DFT results

Formula, Space group, System, Theory, Volume [Å³/atom]
TaNbNi2Si2, Pmn21, at 4 GPa, r2SCAN, 13
InGa4P4Sb, R3m, -, r2SCAN, 23
Cu2AlCo3, Amm2, -, PBEsol, 11
PtCo3Fe2, P-3m1, "ε_[0001] = +1.2%, uniaxial", PBEsol, 12
NbHf2Ge2, P4/mbm, -, HSE06, 18
SnSi4, I-4m2, -2% biaxial strain in the (001) plane, r2SCAN, 22
Si2C3, Imma, -, r2SCAN+D3(BJ), 11
MoTi3Si4, Pmmm, -3% isotropic strain within the (001) plane, SOGGA, 14